First-principles data

cubic TbCu₄Au intermetallic [F4̄3m], (100) slab, top layer Tb, then 2 Cu and, on the other side, top layer 2 Cu, then Au by DFT (r2SCAN) -> γ_avg 1.63 J m⁻², mean surface stress (fxx + fyy)/2 (tension positive) 1.7 N/m
stannite Cu₂CdSnTe₄, N-for-Te substitution (N_Te) by r2SCAN+rVV10 with HSE06 band edges -> (0/−) level relative to the valence band maximum 0.04 eV, (0/−) level's depth below the conduction band minimum 0.67 eV
GaAl3P4 [P-43m], interstitial H, in the growth that favours it most by r2SCAN with HSE06 band edges -> E_f(q = +1, EF = E_VBM) 0.91 eV, E_f(q = 0, EF = E_VBM) 2.75 eV, E_f(q = -1, EF = E_VBM) 3.57 eV
monoclinic Al₂Se₃ (aluminum selenide) [Cc], (010) slab, top layer AlSe₃, then Al by DFT (r2SCAN) -> surface energy per unit area 0.4 J m⁻²
pseudowollastonite-type BaGeO₃, Al-for-Ge substitution (Al_Ge), reduced coordinates (0, 0.83, 0.25), position 4e by r2SCAN with HSE06 band edges -> (+/0) level relative to the valence band maximum 0.63 eV, (+/0) level's depth below the conduction band minimum 4.79 eV, (0/−) level relative to the valence band maximum 1.55 eV, (0/−) level's depth below the conduction band minimum 3.87 eV
monoclinic Cs₃AlAs₂ (cesium aluminum arsenide) [P2₁/c], (101̄) slab, top layer Cs, then Cs and 2 Cs by r2SCAN+rVV10 -> perpendicular relaxation of the outermost cesium atoms away from the slab's central plane -0.08 Å
ordered AgInSe0.5S1.5 [C2, no. 5], Sm substitutional on Ag by hybrid DFT (HSE06) (remark: further charges may be stable; 4f levels left out) -> (2+/+) level relative to the valence band maximum 1.27 eV, (2+/+) level's depth below the conduction band minimum 0.07 eV, (+/0) level relative to the valence band maximum 1.33 eV, (+/0) level's depth below the conduction band minimum 0.02 eV
LaTiF7 [P21/c], (10-1) surface, ending in La over 2 F by DFT (r2SCAN) -> perpendicular relaxation of the outermost lanthanum atoms away from the slab's central plane -0.74 Å